First-principles data

With transition-state theory on r²SCAN+rVV10 (no better than guessing on published processes), we obtain for the initial uptake of Mo(C6H6)2 with no inhibitor on bare TiN(100) surface versus an amorphous SiO<sub>2</sub> surface with 4.1 OH per nm² (precursor supplied at 10 Pa) (remark: this method missed its lab check on sticking probabilities; first steps on ideal surfaces, not a film's selectivity; one patch of a glass that a learned potential made; the limits are for a further step that takes 1 s or no time; the slab has a lower form; this approach missed its lab check on selectivity; uptake on SiO2 may be too low) a lower-bound log₁₀ uptake-rate ratio, TiN(100)/SiO<sub>2</sub>, at 150 °C of -2.8, a lower-bound log₁₀ uptake-rate ratio, TiN(100)/SiO<sub>2</sub>, at 250 °C of -2.2, a lower-bound log₁₀ uptake-rate ratio, TiN(100)/SiO<sub>2</sub>, at 350 °C of -1.7, an upper end of the estimated range of log10 of the TiN(100)-to-SiO<sub>2</sub> uptake rate ratio at 150 °C of 0.1, an upper end of the estimated range of log10 of the TiN(100)-to-SiO<sub>2</sub> uptake rate ratio at 250 °C of 2.8 and an upper end of the estimated range of log10 of the TiN(100)-to-SiO<sub>2</sub> uptake rate ratio at 350 °C of 4.7.